Crystal  Case  Functional  Remark  ¹⁷O quadrupole coupling constant (C_Q) [MHz]  Asymmetry parameter η of the electric field gradient tensor
InGaZnO4 (amorphous, quench rate = 270 K/ps)  O atom (bonded to 2 In and 1 Ga; to 2 In, 1 Ga and 1 Zn without the defect; 3.05 Å from the defect) at interstitial H (charge -1; as a hydroxyl; nearest metals Zn at 2.5 Å, Ga at 2.8 Å, In at 2.9 Å, Zn at 3.0 Å and Ga at 3.1 Å)  r2SCAN  such values missed their lab check; a learned potential made the glass; metals trap two of the electrons, and in HSE06 such forms are almost never as stable as charge +1; includes a lasting rearrangement of the glass  -3.61  0.81